Simulation summary

Q: What does WC give for the sodium hafnium chloride Na₂Hf₃Cl₈ (space group R3m, #160)?
A: The harmonic mean of the directional hole effective masses is 1.755 m0.

Q: What does LDA give for PbSiSe₃ (space group R3m, #160)?
A: The density of electronic states g(E) within roughly 0.2 eV on either side of the Fermi level is 0.247 states/eV per atom.

Task: estimate the MACE-MPA-0+D3(BJ) (machine-learned potential) result for HgZnS2 (space group P63mc) (+2.4% uniaxial strain along [11-20]).
Answer: lowest ω_opt(Γ) (< 0 if imaginary) 26.57 cm^-1

Q: What does r2SCAN give for the barium lanthanum ruthenium oxide Ba₂LaRuO₆ (space group P1̄, #2)?
A: The enthalpy of formation is -2.71 eV per atom.

Q: What does r2SCAN give for the potassium copper hydride KCuH₃ (space group I4/mcm, #140) (+3% equibiaxial strain in (001))?
A: The strain energy is 2.521 meV/atom and the average of the two in-plane principal stresses (tension taken as positive) is 1.486 GPa.

Q: What does GW (G0W0@PBE) give for cubic barium metatitanate (-2.4% uniaxial deformation along [110])?
A: The calculated minimum vertical band gap is 3.026 eV.
In experiments on unstrained BaTiO3 (Pm-3m), the band gap is 3.41 eV (thermal gap from high-temperature equilibrium conductivity (above 600 C), conductivity minimum vs PO2).

Task: estimate the PBE result for Li₂PbPAs (space group P4mm, #99).
Answer: density of electronic states g(E) within roughly 0.2 eV on either side of the Fermi level 0.409 states/eV per atom

Q: What does PBEsol give for the barium magnesium phosphide BaMg₂P₂ (space group P3̄m1, #164)?
A: The lowest ω_opt(Γ) (< 0 if imaginary) is 106.7 cm^-1, the average ε∞ is 8.603 and the n∞ (orientational average) is 2.933.

Task: estimate the PBE result for MnCo3 (space group P4/mmm) (+1% biaxial strain in the (001) plane).
Answer: average volume per atom 11.6 Å^3/atom

Q: What does r2SCAN give for the vanadium tungsten nitride VWN₂ (space group Pmn2₁, #31) (+1.5% equibiaxial strain in (001))?
A: The density of electronic states g(E) within roughly 0.2 eV on either side of the Fermi level is 0.638 states/eV per atom, the strain energy is 3.584 meV/atom and the average of the two in-plane principal stresses (tension taken as positive) is 3.959 GPa.

Q: What does r²SCAN+D3(BJ) give for ordered InTe₀.₅Se₀.₅ (space group P6̄m2, #187) (+4.5% equibiaxial strain in (0001))?
A: The average volume per atom is 34.6 Å^3/atom.

Task: estimate the BLYP result for the scandium lead niobium oxide ScPb₂NbO₆ (space group Amm2, #38) (-0.5% equibiaxial strain in (001)) (remark: doubtful).
Answer: average electron effective mass 1.05 m0

Task: estimate the MACE-MPA-0 (machine-learned potential) result for ordered In₀.₅Ga₀.₅Se (space group P4/mmm, #123).
Answer: single-crystal elastic constant C44 17.73 GPa, Poisson's ratio (Voigt–Reuss–Hill average) 0.301, vL (polycrystal) 3.643 km/s, transverse elastic wave velocity in the polycrystal 1.944 km/s and ΘD (elastic) 224.0 K

Task: estimate the rVV10 result for the hafnium vanadium sulfide Hf₃VS₈ (space group P3̄m1, #164).
Answer: calculated band gap 0.00 eV

Task: estimate the PBEsol result for AuCuSn₂ intermetallic (space group P3m1, #156).
Answer: average volume per atom 20.4 Å^3/atom

Task: estimate the RPBE result for the barium mercury iron arsenide BaHgFeAs₂ (space group F222, #22) (remark: doubtful).
Answer: density of electronic states g(E) within roughly 0.4 eV on either side of the Fermi level 0.685 states/eV per atom